crystal, space group, functional, theoretical difference between the direct and fundamental G0W0 band gaps without excitonic effects [eV]
orthorhombic CsK2BO3, "Pmmn, #59", G0W0 from r²SCAN, 0.14